Computed values

1. tetragonal ordered RhIn₀.₂₅Al₀.₇₅ [P4/mmm, No. 123]: PBEsol+DMFT maximum PM-phase persistent d-shell moment 0.055 μB, maximum instantaneous local moment of a d shell 1.125 μB, mass enhancement m*/m 1.094
2. orthorhombic Mn₂Co₃Al (010) [Cmmm, No. 65], 11.9-Å-thick slab: PBEsol+DMFT maximum PM-phase persistent d-shell moment 3.570 μB, maximum instantaneous local moment of a d shell 3.723 μB
3. hexagonal Zr₃Ti₃GeSi₂ [P-62m, No. 189]: PBEsol+DMFT maximum PM-phase persistent d-shell moment 0.109 μB, maximum instantaneous local moment of a d shell 1.632 μB, mass enhancement m*/m 1.111
4. hexagonal MnCuGa [P6₃/mmc, No. 194], substitutional Ag on the Cu site (AgCu), site fraction 1/12: PBEsol+DMFT maximum PM-phase persistent d-shell moment 3.103 μB, maximum instantaneous local moment of a d shell 3.352 μB